Calculated properties

## amorphous SiO2 with 4.1 OH per nm², reaction Mo(cht)(CO)3 → Mo(cht)(CO)2* + CO (Mo(cht)(CO)3 = tricarbonyl(cycloheptatriene)molybdenum) at a full inhibitor layer of butylphosphonic acid (bound by BuPO3H2 + OH* → PC4H10O3* + H2O; 3.4 per nm²), 1.45 nm² cell
optB88-vdW//r2SCAN+rVV10 results
remark: not checked against measurements; from a constrained structure, not a true saddle; one patch of a glass that a learned potential made; the slab has a lower form
energy of the transition state with respect to the separated reactants: 2.97 eV
reaction barrier from the adsorbed state: 3.94 eV
TS energy on the inhibited surface relative to that on the uninhibited surface, each at its best site: 2.55 eV